Computed values

At the HSE level, NaAlPb$_{2}$O$_{6}$ [R3, No. 146] (at the lattice parameters of NaFePb$_{2}$O$_{6}$) shows a calculated bandgap of 1.11 eV.
At the r²SCAN level, Li3BaSr2P3 [R32] shows a formation enthalpy of -1.06 eV/atom.
At the GGA-PBEsol level, K$_{2}$TlInI$_{4}$ [P2/m, No. 10] shows a G$_{VRH}$ of 6.26 GPa, a Young's modulus E in the Hill approximation of 16.47 GPa, a Hill-averaged Poisson ratio of 0.315, a v$_{L}$ (polycrystal) of 2.276 km s⁻¹ and a S-wave velocity of the polycrystalline material of 1.182 km s⁻¹.
According to HSE, Ca3SiO [Imma] (-2% biaxial strain in the (001) plane) has a wavenumber of the lowest-lying optical phonon at the Brillouin zone centre (negative if imaginary) of 26.68 cm⁻¹.